Within r2SCAN+U, orthorhombic B1 Cr3 O6 (Pnma) is found to have a density of 4.74 g/cm³ and an energy above competing phases of 21 meV/atom.
HfNbONS2 (P21) was studied in DFT-r2SCAN, where its density equals 6.83 g/cm³, its energy above competing phases equals 50 meV/atom and its cohesive energy equals 6.30 eV/atom.
Within DFT-r2SCAN, orthorhombic Ba1 Nb4 O14 Ta3 Ti1 (Pmc2₁) is found to have a density of 7.76 g/cm³, an energy above competing phases of 28 meV/atom and a cohesive energy of 7.04 eV/atom.
Within DFT-r2SCAN, monoclinic Pd-Pt-Ga compound Pd₈Pt₂Ga (C2/m) is found to have a density of 13.33 g/cm³, an energy above competing phases of 11 meV/atom, a cohesive energy of 4.46 eV/atom and a states at Fermi level of 1.28 per eV per atom.
Within DFT-r2SCAN, orthorhombic lanthanum magnesium oxide (La₂MgO₄) (Pbcm) is found to have a density of 6.01 g/cm³, an energy above competing phases of 59 meV/atom and a cohesive energy of 6.41 eV/atom.
cubic Ta-Fe-Ru-In compound TaFeRuIn (F-43m) (nonmagnetic calculation) was studied in r2SCAN+rVV10, where its density equals 12.61 g/cm³ and its cohesive energy equals 5.78 eV/atom.
CaCu2NiV2O8(OH)2 (P21) was studied in DFT-r2SCAN, where its density equals 4.25 g/cm³ and its cohesive energy equals 5.05 eV/atom.
Within DFT-r2SCAN, orthorhombic As1 Cd1 P1 Zn1 (P2₁2₁2₁) is found to have a density of 5.77 g/cm³, an energy above competing phases of 87 meV/atom and a cohesive energy of 2.36 eV/atom.